DFT results

Formula; Space group; Functional; Result
Li₄Ge₉O₂₀; C2, monoclinic; DFT-r2SCAN; "effective electron mass at 17° to the [10−1] direction 0.38 m0; effective electron mass at 11° to the [101] direction 0.41 m0; electron effective mass along b 0.42 m0"
CuP₂TeO₈; P2₁/m, monoclinic; DFT-r2SCAN; "effective electron mass at 10° to the [101] direction 4.3 m0; electron effective mass along b 12 m0; electron effective mass along a direction 26° from [100] 50 m0"
Co₂TlLiF₈; Cmmm, orthorhombic; r²SCAN+U; "electron effective mass along b 0.69 m0; electron effective mass along the c axis 0.76 m0; electron mass parallel to the a-axis 0.86 m0"
PtC₈H₁₂S₄; P-1, triclinic; r²SCAN+rVV10; "effective electron mass at 13° to the [1−1−1] direction 1.4 m0; effective electron mass at 4° to the [1−11] direction 2.8 m0; effective electron mass at 10° to the [11−1] direction 10 m0"
TiPuF₆; P-1, triclinic; r²SCAN+U; "m_e* at 15° from the (010) plane normal 6.1 m0; effective electron mass at 13° to the [10−1] direction 9.8 m0; effective electron mass at 16° to the [1−11] direction 24 m0"
TiNp₂Tl₃S₆; C2/m, monoclinic; DFT-r2SCAN; "electron mass parallel to the a-axis 0.43 m0; electron effective mass along b 2.3 m0; electron effective mass perpendicular to the ab plane 3.7 m0"
ReFr₅O₆; C2/m, monoclinic; DFT-r2SCAN; "electron mass 8° off the c-axis 0.41 m0; electron mass transverse to that direction 0.43 m0"
GeN2Br2; C2/m; r²SCAN+rVV10; "electron effective mass along b 0.31 m0; electron mass parallel to the a-axis 0.31 m0; electron effective mass perpendicular to the ab plane 23 m0"
LiAgHgBr4; Imma; r²SCAN+rVV10; "electron mass parallel to the a-axis 0.26 m0; electron effective mass along the c axis 0.27 m0; electron effective mass along b 0.28 m0"
YSr₂AsO₆; R-3, rhombohedral; DFT-r2SCAN; "electron effective mass in the ab plane 0.55 m0; electron effective mass along the c axis 0.59 m0"
C₁₈H₁₅FO; Pc, monoclinic; r²SCAN+rVV10; "effective electron mass at 24° to the [10−1] direction 16 m0; electron effective mass along b 19 m0; effective electron mass at 20° to the [101] direction 46 m0"
Li₂Cr₂O₇·2H₂O; C2/c, monoclinic; DFT-r2SCAN; "effective electron mass at 17° to the [101] direction 4.5 m0; electron effective mass along b 8.6 m0; effective electron mass at 12° to the [10−1] direction 8.8 m0"
TiP₂O₆F₂; P-3, trigonal; r²SCAN+rVV10; electron effective mass in the ab plane 2.8 m0
Ba₆N₂Te₃; R-3c, rhombohedral; r²SCAN+rVV10; "electron effective mass in the ab plane 1.9 m0; electron effective mass along the c axis 0.48 m0"
CsNpCl6; R-3m; r²SCAN+rVV10; "electron effective mass in the ab plane 25 m0; electron effective mass along the c axis 44 m0"
Ag₂AsS₂; Pc, monoclinic; DFT-r2SCAN; "m_n* at 12° to the bc-plane normal 0.40 m0; electron mass 12° off the c-axis 0.56 m0; electron effective mass along b 0.87 m0"
Zr₈Y₂O₁₉; P-4m2, tetragonal; DFT-r2SCAN; electron effective mass in the ab plane 0.56 m0
δ-AlO₃H₃; -; DFT-r2SCAN; "electron effective mass along the c axis 0.43 m0; electron mass parallel to the a-axis 0.43 m0; electron effective mass along b 0.44 m0"
Cd2PdO4; Pbam; DFT-r2SCAN; "electron mass parallel to the a-axis 1.2 m0; electron effective mass along the c axis 1.2 m0; electron effective mass along b 4.5 m0"
RuGd₂O₆; C2/c, monoclinic; DFT-r2SCAN; electron mass 6° off the c-axis 5.4 m0
Rb2AuBr5; I4mm; r²SCAN+rVV10; "electron effective mass in the ab plane 0.63 m0; electron effective mass along the c axis 32 m0"
In₃Tl₂RbCl₆; C2/m, monoclinic; r²SCAN+rVV10; "effective electron mass at 11° to the [10−1] direction 0.43 m0; effective electron mass at 11° to the [101] direction 0.47 m0; electron effective mass along b 0.49 m0"
InSbS3; Pnma; r²SCAN+rVV10; "electron effective mass along b 0.21 m0; electron effective mass along the c axis 0.71 m0; electron mass parallel to the a-axis 2.0 m0"
Mg₂B₂₄C; P-4n2, tetragonal; DFT-r2SCAN; "electron effective mass in the ab plane 0.61 m0; electron effective mass along the c axis 0.27 m0"